Computed values

crystal; symmetry; case; functional; result
hexagonal LaCl3; P63/m; (10-10) surface, 13.2 Å film; PBE; "mean distance to the nearest neighbour 2.936 Å; distance between the film's outermost nuclei 12.00 Å; shortest distance between two atoms 2.878 Å"
Mg2ZnO3; -; (10-10)-oriented film, around 10 Å thick, {211} surface in the parent cubic setting, substitutional Cu on the outermost Mg sites; PBEsol; "mean distance to the nearest neighbour 1.996 Å; height between the outermost atoms 9.282 Å; distance from a replaced site to the nearest atom of the rest of the film 1.881 Å"
(110) tetragonal ordered Sc0.6In0.4N surface; I4/mmm; 9.2 Å slab; PBE; "mean distance to the nearest neighbour 2.224 Å; distance between the film's outermost nuclei 7.014 Å; shortest distance between two atoms 2.159 Å"
monoclinic Ti2Sn3S10; C2/m; isolated sheet, 2-layer stack; PBE+D3(BJ); "mean distance to the nearest neighbour 2.470 Å; height between the outermost atoms 8.826 Å; mean spacing of the layers 5.756 Å"